crystal	symmetry	functional	result
AlCu3K3F12	R-3m	r2SCAN+rVV10	average volume per atom 17.6 Å^3/atom
I	Immm	PBE	net magnetization 0.00 μ_B/atom
InBO2	R3	r²SCAN	ΔH_f -1.89 eV per atom
CrHfGe	P-62m	PBE	net magnetization 0.55 μ_B/atom